First-principles data

[DFT-HSE06] rhombohedral RhNiCu2 (R-3m), (11-20)-oriented surface, 5.1 Å thick film: work function = 4.17 eV
[PBEsol+DMFT] Co2Ag2Cu, slab model of the (001) surface, ~11 Å thick, indexed on the ordered crystal's axes, outermost Ag replaced by In: largest lasting moment of a d shell in the paramagnet = 1.130 μB, largest instantaneous moment of a d shell = 1.683 μB, mass enhancement of the quasiparticles = 2.924
[DFT-HSE06] tetragonal YRh3P (I4mm), (1 0 0)-oriented surface, 7.9 Å thick film: theoretical band gap = 0.00 eV
[DFT-PBEsol] trigonal Cs3H2F (P-3m1), neutral fluorine-site vacancy (V(F)), cell size N_atoms = 24: net spin moment of the cell = 0.999 μB, largest spin moment on one atom = 0.022 μB
[DFT-r2SCAN] monoclinic K2BaCd2Te4 (C2/m): mean electron effective mass = 0.23 electron masses
[DFT-HSE06] monoclinic Sc3SiSe (P21/m), (0 0 1)-oriented surface, 15.1 Å thick film: work function = 3.13 eV
[PBEsol+DMFT] tetragonal Ti2RhCo5 (I4/mmm): largest lasting moment of a d shell in the paramagnet = 0.398 μB, largest instantaneous moment of a d shell = 1.603 μB
[DFT-r2SCAN] CaTi2O4-type magnesium aluminate, aluminum-site selenium (Se(Al)), 1-in-12 replacement (remark: doubtful: differences from other cells or methods may come from unequal k-meshes, smearings or other settings): largest spin moment on one atom = 0.222 μB
[DFT-r2SCAN] trigonal Ta3TiV2C6 (P3m1), carbon-site silicon (Si(C)) (site 2 of 6), 1-in-24 replacement (remark: doubtful: the cells may differ in a second way, such as a distortion that only some of them made, so their differences needn't come from the stated change): density of states within about 0.4 eV of the Fermi level = 0.374 states/eV per atom
[DFT-HSE06] ordered WS1.5Te0.5, tungsten-site vanadium (next to 5 S and 1 Te) in a sheet, 1-in-12 replacement (remark: doubtful: it includes the strain energy of another functional's geometry): substitution energy = -0.17 eV
[DFT-PBEsol] tetragonal VOF (vanadium(III) oxyfluoride) (P41212), (0 0 1)-oriented surface, 7.6 Å thick film: work function = 3.29 eV
[WC] orthorhombic Rh3Co7 (Amm2), (1 1 0)-oriented surface, 7.8 Å thick film: density of states within about 0.2 eV of the Fermi level = 1.242 states/eV per atom, spin polarisation near the Fermi level = -36.70 %, largest spin moment on one atom = 1.934 μB
[r2SCAN+rVV10] trigonal CrAlF6 (P-31c), aluminum-site mercury (Hg(Al)), 1-in-6 replacement: net spin moment of the cell = 17 μB, largest spin moment on one atom = 2.384 μB
[DFT (LDA)] hexagonal RbLiCrO4 (P63), lithium-site platinum (Pt(Li)), 1-in-6 replacement (remark: doubtful: it includes the strain energy of another functional's geometry): substitution energy = 5.38 eV
[DFT-r2SCAN] BaAu2InSn, (100) film, about 9 Å thick, with Pd for the outermost Au: work function = 3.70 eV
[BEEF-vdW] monoclinic Sr3Au2In7 (C2/m): density of states within about 0.4 eV of the Fermi level = 0.425 states/eV per atom